First-principles data

Within HSE06, TiMo2NbSe8 in Pmm2, #25 is found to have a near-Fermi-level density of states (DOS, window half-width ≈ 0.4 eV) of 0.374 states/eV per atom.
Ca2Ga7Ge in P-4m2, #115 was studied in r2SCAN, where its near-Fermi-level density of states (DOS, window half-width ≈ 0.4 eV) equals 0.238 states/eV per atom.
The neutral point defect Al_Mn (next to 6 Mn) in Hf3Mn8Al in P3m1, #156 (36-atom cell) was studied in PBEsol (remark: doubtful), where its net magnetic moment of the simulation cell (spin only) equals 1.054 μB and its largest single-site spin moment (m_max) equals 0.550 μB.
Y3Co3In in Cmcm, #63 was studied in r2SCAN, where its near-Fermi-level density of states (DOS, window half-width ≈ 0.4 eV) equals 0.843 states/eV per atom, its spin polarisation of the electronic states near the Fermi level equals -26.64 % and its largest single-site spin moment (m_max) equals 1.317 μB.
LaLu3O6 in Cm, #8 was studied in PBEsol, where its compression modulus equals 139 GPa.
Within r2SCAN+rVV10, the point defect Y_Zr in ZrS3 in P21/m, #11 (1 in 8) is found to have a net magnetic moment of the simulation cell (spin only) of 0.996 μB and a largest single-site spin moment (m_max) of 0.078 μB.
Within r2SCAN, a neutral Al-on-Rh antisite in TaRh2Al in I4/mmm (32-atom cell) is found to have a mean radial displacement of the defect's first coordination shell (positive outward) of 0.009 angstrom and a maximum atomic displacement in the host lattice of 0.084 angstrom.
the Ag3GaAl2(010) surface in Pmmn, #59 (13.1 Å film) was studied in HSE06 (remark: doubtful: it includes the strain energy of another functional's geometry), where its surface energy σ equals 0.94 J/m^2.
Within HSE06, the neutral point defect V_Ti in ZrTi2In5 in I4/mmm, #139 (32-atom cell, from the pure elements) (remark: doubtful: it includes the strain energy of another functional's geometry) is found to have an energy of formation of 1.26 eV.
Within PET-MAD-S 1.6 (machine-learned potential), LiLuTe2 in P-3m1, #164 is found to have a C44 of 20.40 GPa, a ν (Hill average) of 0.202, a polycrystalline P-wave velocity of 3.233 km/s, a transverse sound velocity vt of the polycrystalline aggregate of 1.975 km/s and an elastic Debye temperature θD of 215.4 K.
LaZn2GaGe in Imm2, #44 was studied in SG4, where its calculated band gap equals 0.00 eV.
Within r2SCAN-L, the neutral point defect V_Ga (site 3 of 7) in Ga7As4Sb3 in Cm, #8 (28-atom cell) is found to have a calculated ε(lowest unoccupied) − ε(highest occupied) of 0.000 eV.